{"compound": "amorphous InGaZnO4 generated with a cooling rate of 270 K/ps", "system": "Zn atom (bonded to 4 O; 3.75 Å from the defect) at interstitial H (charge -1; as H on metal; nearest metals In at 1.9 Å, In at 1.9 Å, Zn at 2.9 Å, Ga at 3.1 Å and Zn at 3.7 Å)", "method": "LAK on r2SCAN geometries", "remark": "such values missed their lab check; a learned potential made the glass; usually not the lowest form at this charge", "quadrupole coupling C_Q of ⁶⁷Zn [MHz]": 25.8}